First-principles data

[AMSET (on r2SCAN's bands)] In2HfS3 (P21/m): electron drift mobility in the photodiode = 65.2 cm2/V·s, mobility μp of holes in the photodiode material = 57.9 cm2/V·s
[AMSET (on r2SCAN's bands)] BaO3 (Aea2): electron drift mobility in the photodiode = 2.8 cm2/V·s, mobility μp of holes in the photodiode material = 1.0 cm2/V·s
[AMSET (on r2SCAN's bands)] ZnGa2TeSe3 (P2/m), wavelength: 980, thickness: 1500, diameter: 30, bias: 3, gap: HSE06, bands: semilocal: electron drift mobility in the photodiode = 25.1 cm2/V·s, mobility μp of holes in the photodiode material = 58.1 cm2/V·s
[AMSET (on HSE06's bands)] Ag2BeSnTe4 (I-4): electron drift mobility in the photodiode = 297.6 cm2/V·s, mobility μp of holes in the photodiode material = 131.1 cm2/V·s